SOGGA run on Cu3Au5In (Imm2) finished: cell volume per atom = 15.4 Å^3/atom
SevenNet-l3i5 (machine-learned potential) run on InAlBSb3 (Cm) finished: cell volume per atom = 27.4 Å^3/atom
HISS run on potassium tantalum oxide (KTaO3) (R-3), (11-20) face, 8.1 Å film finished: valence band maximum below the vacuum level = 8.17 eV
HSE06+BSE run on HfGeO4 (I41/amd) finished: 589 nm refractive index with excitonic contributions included = 2.052